- η-Ta₂N₃, dilute Sc-for-Ta substitution: r2SCAN (remark: Another defect let the crystal relax to a form that is 3 meV per atom lower, so the crystal may be unstable, though in a metal so small a gain may come from the sampling of k-points; with a chemical potential of -1.7 eV for the replaced atom) solution energy relative to the elemental solute -2.80 eV
- SnCoMn₂ (space group #44), dilute Al dopant: r2SCAN (remark: it replaces Sn; with a chemical potential of 0.0 eV for the replaced atom) solution energy relative to the elemental solute -0.85 eV
- AuSn2 (space group Pbca), dilute Pd solute: r2SCAN (remark: it replaces Au; with a chemical potential of -0.29 eV for the replaced atom) solution energy relative to the elemental solute -0.89 eV
- Zn₃Ca₅ (space group #140), dilute Cu dopant: r2SCAN (remark: it replaces Zn; with a chemical potential of -0.51 eV for the replaced atom) solution energy relative to the elemental solute -0.21 eV
- 3R-NbSe₂ (space group #160), dilute Mn dopant: r2SCAN+rVV10 (remark: it replaces Nb; with a chemical potential of -2.66 eV for the replaced atom) solution energy relative to the elemental solute -1.02 eV
- Ti2Ag (space group I4/mmm), dilute Al solute: r2SCAN (remark: it replaces Ag; with a chemical potential of -0.13 eV for the replaced atom) solution energy relative to the elemental solute -0.65 eV
- Co₄LaCaB₄ (space group #123), dilute Cu dopant: r2SCAN (remark: it replaces Co; with a chemical potential of -0.12 eV for the replaced atom) solution energy relative to the elemental solute 1.03 eV
- NiAs-type BiPt, dilute Ir dopant: r2SCAN (remark: it replaces Pt; with a chemical potential of -0.28 eV for the replaced atom) solution energy relative to the elemental solute 0.53 eV
- FeTiP (space group #62), dilute Al dopant: r2SCAN (remark: it replaces P; with a chemical potential of -2.33 eV for the replaced atom) solution energy relative to the elemental solute -0.01 eV
- cubic NbN, dilute Pt dopant: r2SCAN (remark: it replaces N; with a chemical potential of -1.78 eV for the replaced atom) solution energy relative to the elemental solute 2.67 eV
- Ti₅Si (space group #155), dilute Zr dopant: r2SCAN (remark: it replaces Ti; with a chemical potential of 0.0 eV for the replaced atom) solution energy relative to the elemental solute 0.14 eV
- TaTi₇N₈ (space group #225), dilute Mn dopant: r2SCAN (remark: it replaces Ta; with a chemical potential of -1.56 eV for the replaced atom) solution energy relative to the elemental solute -0.42 eV
- Co₂SrGe₂ (space group #139), dilute V dopant: r2SCAN (remark: it replaces Co; with a chemical potential of -0.05 eV for the replaced atom) solution energy relative to the elemental solute 0.20 eV
- CsCl-type CoFe, dilute Te dopant: r2SCAN (remark: it replaces Fe; with a chemical potential of -0.43 eV for the replaced atom) solution energy relative to the elemental solute 1.65 eV
- Ir₂La₅ (space group #15), dilute Cu dopant: r2SCAN (remark: it replaces Ir; with a chemical potential of -2.08 eV for the replaced atom) solution energy relative to the elemental solute -0.28 eV
- La3Ni3Zn (space group Cmcm), dilute Cu solute: r2SCAN (remark: it replaces Ni; with a chemical potential of -0.4 eV for the replaced atom) solution energy relative to the elemental solute -0.16 eV